Computed values

monoclinic HfO2 (P21/c), Ir_i defect, charge +3, atom: Hf with 7 O at 2.03 to 2.29 Å and 1 Ir at 2.60 Å, 2.6 Å from the defect
functional: r2SCAN ΔSCF
remark: such values missed their lab check, which had only other elements; the frozen core may make Hf's shifts 10 to 20% too large
Hf 4f core-electron binding energy shift (ΔCEBE) relative to the pristine lattice: 0.46 eV
initial-state contribution to the Hf 4f core-level shift relative to the perfect crystal: 0.58 eV
final-state relaxation contribution to the Hf 4f BE shift from the perfect-lattice value: -0.12 eV